First-principles data

* Si0.5Ge0.5(100)-(2×1) slab whose dimer atoms each carry one Cl, surface Si atom (bonded to Cl, Si and 3 Ge; 2.9 Å below the adsorbate-free surface's top heavy atom) beside intact adsorbed pyridine, adsorbed at an areal density of 0.82/nm²: PBEsol ΔSCF on r2SCAN+rVV10 geometries (remark: one random arrangement of the alloy; a bond of the surface opens) Si 2p3/2 core ionization energy (relative to the vacuum level of the surface with no adsorbate, calibrated using one experimental peak) 105.84 eV, binding energy offset of the silicon 2p3/2 photoemission peak from the substrate's own peak 0.47 eV
* a-HfO2 (6.7 OH/nm²), Si atom (bonded to O and 3 C) of intact adsorbed SiMe3(OH), adsorbed at an areal density of 0.84/nm²: PBEsol ΔSCF on r2SCAN+rVV10 geometries (remark: its lab check passed, but had no case like this; one small patch, and a learned potential made the glass) Si 2p3/2 core ionization energy (relative to the vacuum level of the surface with no adsorbate, calibrated using one experimental peak) 105.67 eV
* bare, unpassivated amorphous InGaZnO4, Si atom (in a molecule with no bond to the surface; bonded to 4 C) of intact adsorbed SiMe4, adsorbed at an areal density of 0.86/nm²: HSE06 ΔSCF on r2SCAN+rVV10 geometries (remark: its lab check passed, but had no case like this; one small patch, and a learned potential made the glass) Si 2p3/2 core ionization energy (relative to the vacuum level of the surface with no adsorbate, calibrated using one experimental peak) 106.24 eV
* bare (101) surface of anatase TiO2, Si atom (in ClH2Si; bonded to 2 H and Cl, and to O of the surface) of reacted SiH2Cl2 (split into ClH2Si (on O and Ti) and Cl (on Ti)), adsorbed at an areal density of 0.86/nm²: r2SCAN ΔSCF on r2SCAN+rVV10 geometries (remark: its lab check passed, but had no case like this; other products may be lower) Si 2p3/2 core ionization energy (relative to the vacuum level of the surface with no adsorbate, calibrated using one experimental peak) 107.24 eV
* Si(100)-(2×1), with one F on each dimer atom, Si atom (in SiH2; bonded to 2 H, and to F and Si of the surface) of reacted Si2H6 (split into H4Si (with no bond to the surface) and FH2Si (with F from the slab, on Si)), coverage 0.85 per nm²: HSE06 ΔSCF on r2SCAN+rVV10 geometries (remark: its lab check passed, but had no case like this; other products may be lower) Si 2p3/2 core ionization energy (relative to the vacuum level of the surface with no adsorbate, calibrated using one experimental peak) 107.26 eV, binding energy offset of the silicon 2p3/2 photoemission peak from the substrate's own peak 1.54 eV
* (101) face of alpha-cristobalite SiO2 carrying 4.9 hydroxyls per square nanometre as single silanols, Si atom (in CH5O3Si; bonded to H, O and C, and to O of the surface) of the adsorbed product of the step O-SiH2Me* + O3 → O-SiHMe(OOOH)* (earlier: SiH3Me binds at O-H and loses H as H2), adsorbed at an areal density of 0.61/nm²: HSE06 ΔSCF on r2SCAN+rVV10 geometries (remark: its lab check passed, but had no case like this; the product may have lower forms) Si 2p3/2 core ionization energy (relative to the vacuum level of the surface with no adsorbate, calibrated using one experimental peak) 107.51 eV, binding energy offset of the silicon 2p3/2 photoemission peak from the substrate's own peak -1.18 eV
* Ru(0001) with one fcc-bound H atom per top-layer Ru atom, Si atom (bonded to H and 2 Cl, and to 3 Ru of the surface) of intact adsorbed SiCl2, adsorbed at an areal density of 0.99/nm²: RPBE ΔSCF on r2SCAN+rVV10 geometries (remark: its lab check passed, but had no case like this; a bond of the surface opens) Si 2p3/2 BE (vs. EF, one-point calibration to experiment) 100.89 eV
* zinc-blende ZnS(110), with one H2S for each top Zn, a third of them split into SH and H, Si atom (in SiH3; bonded to 3 H, and to S of the surface) of the adsorbed product of the step S-H* + SiH3(NiPr2) → S-SiH3* + HNiPr2, coverage 0.82 per nm²: PBEsol ΔSCF on r2SCAN+rVV10 geometries (remark: its lab check passed, but had no case like this; the surface is metastable, as it has a lower form; the product may have lower forms) Si 2p3/2 core ionization energy (relative to the vacuum level of the surface with no adsorbate, calibrated using one experimental peak) 105.41 eV
* bare (0001) face of beta-Si3N4, surface Si atom (bonded to 3 N, and to C of the adsorbate; 0.2 Å below the adsorbate-free surface's top heavy atom; one of 2 alike) beside reacted GaEt3 (split into C2H5Ga (on N) and 2 × C2H5 (on Si)), adsorbed at an areal density of 0.67/nm²: HSE06 ΔSCF on r2SCAN+rVV10 geometries (remark: its lab check passed, but had no case like this; the surface is metastable, as it has a lower form; other products may be lower) Si 2p3/2 core ionization energy (relative to the vacuum level of the surface with no adsorbate, calibrated using one experimental peak) 106.66 eV, binding energy offset of the silicon 2p3/2 photoemission peak from the substrate's own peak -0.15 eV
* clean NiSi(010) slab (Miller indices referred to the Pnma cell with b shortest), Si atom (bonded to 2 C and 2 Cl) of intact adsorbed SiMe2Cl2, adsorbed at an areal density of 0.89/nm²: RPBE ΔSCF on r2SCAN+rVV10 geometries (remark: its lab check passed, but had no case like this; the thin slab distorts; the surface is metastable, as it has a lower form; at best metastable, as a reacted form is lower) Si 2p3/2 BE (vs. EF, one-point calibration to experiment) 102.45 eV, binding energy offset of the silicon 2p3/2 photoemission peak from the substrate's own peak 2.78 eV
* chlorinated α-Al2O3(0001), with 5.1 terminal Cl and 5.1 bridging OH per nm², Si atom (in C4H13N2Si; bonded to H and 2 N, and to O of the surface) of the adsorbed product of the step O-H* + SiH(NMe2)3 → O-SiH(NMe2)2* + HNMe2, coverage 0.73 per nm²: r2SCAN ΔSCF on r2SCAN+rVV10 geometries (remark: its lab check passed, but had no case like this; the product may have lower forms) Si 2p3/2 core ionization energy (relative to the vacuum level of the surface with no adsorbate, calibrated using one experimental peak) 108.70 eV
* bare Mo(110) slab, Si atom (in SiH2; bonded to 2 H, and to 4 Mo of the surface) of reacted SiH3Cl (split into SiH2 (on Mo), H (on Mo) and Cl (on Mo)), adsorbed at an areal density of 0.89/nm²: RPBE ΔSCF on r2SCAN+rVV10 geometries (remark: its lab check passed, but had no case like this; other products may be lower) Si 2p3/2 BE (vs. EF, one-point calibration to experiment) 99.20 eV
* bare W(110), Si atom (bonded to 4 W of the surface) of reacted SiH2 (split into Si (on W) and 2 × H (on W)), coverage 0.88 per nm²: PBEsol ΔSCF on r2SCAN+rVV10 geometries (remark: its lab check passed, but had no case like this; other products may be lower) Si 2p3/2 BE (vs. EF, one-point calibration to experiment) 98.44 eV
* bare CoSi2(111), ending in a Si-Co-Si trilayer, surface Si atom (bonded to 3 Co and 3 Si, and to F of the adsorbate; 0.1 Å below the adsorbate-free surface's top heavy atom) beside intact adsorbed MoF6, coverage 0.91 per nm²: RPBE ΔSCF on r2SCAN+rVV10 geometries (remark: its lab check passed, but had no case like this; partly dissociated, with a bond stretched by over 18%; at best metastable, as a reacted form is lower) Si 2p3/2 BE (vs. EF, one-point calibration to experiment) 100.06 eV, binding energy offset of the silicon 2p3/2 photoemission peak from the substrate's own peak 0.56 eV
* hydroxylated monoclinic ZrO2(-111), with 4.5 bridging OH per nm², Si atom (bonded to 4 O, and to O of the surface) of intact adsorbed Si(OEt)4, coverage 0.75 per nm²: HSE06 ΔSCF on r2SCAN+rVV10 geometries (remark: its lab check passed, but had no case like this; a bond of the surface opens) Si 2p3/2 core ionization energy (relative to the vacuum level of the surface with no adsorbate, calibrated using one experimental peak) 107.73 eV
* TiSi2(001) (Strukturbericht C54, clean surface), surface Si atom (bonded to Si and 4 Ti, and to Mo of the adsorbate; 0.1 Å below the adsorbate-free surface's top heavy atom; one of 2 alike) beside intact adsorbed MoCl5, adsorbed at an areal density of 0.64/nm²: r2SCAN ΔSCF on r2SCAN+rVV10 geometries (remark: its lab check passed, but had no case like this; the thin slab distorts; the surface is metastable, as it has a lower form; at best metastable, as a reacted form is lower) Si 2p3/2 BE (vs. EF, one-point calibration to experiment) 99.19 eV, binding energy offset of the silicon 2p3/2 photoemission peak from the substrate's own peak 0.21 eV, initial-state Si 2p3/2 chemical shift referenced to the substrate signal 0.20 eV, Si 2p3/2 XPS shift due to final-state effects, measured from the substrate's own peak 0.01 eV
* Ge(100)-(2×1), with one OH and one H on each dimer, and every OH on the same side of the row, Si atom (in SiH4, which has no bond to the surface; bonded to 4 H) of reacted Si2H6 (split into H3OSi (with OH from the slab, on Ge) and H4Si (with no bond to the surface)), coverage 0.78 per nm²: r2SCAN ΔSCF on r2SCAN+rVV10 geometries (remark: its lab check passed, but had no case like this; other products may be lower) Si 2p3/2 core ionization energy (relative to the vacuum level of the surface with no adsorbate, calibrated using one experimental peak) 105.40 eV